Simulation summary

## bilayer with PtSeTe on top of WSe2
r2SCAN+rVV10 with HSE06 band edges results
electron barrier from the lower sheet into the upper: -0.197 eV

## Bi2Ru2O7(111)/PtSe2(0001)
r2SCAN+rVV10 results
work of separation: 0.776 J/m²
shortest distance across: 2.62 Å
contact potential: -1.20 eV

## film of PtP2(100) on Te(10-10)
r2SCAN+rVV10 with HSE06 band edges results
valence offset (film less substrate): -0.596 eV
conduction offset (film less substrate): 0.749 eV

## SrPd2(100)/InP(110)
r2SCAN+rVV10 results
shortest distance across: 2.29 Å
interface dipole: -1.79 eV